Computed values

Compound & Symmetry & Theory & Total magnetic moment per atom [μB per atom] \\
\hline
FeP₂O₇ & #4 & r²SCAN+U & 0.00 \\
CaCoNi₂Ga₄ & #166 & DFT-r2SCAN & 0.14 \\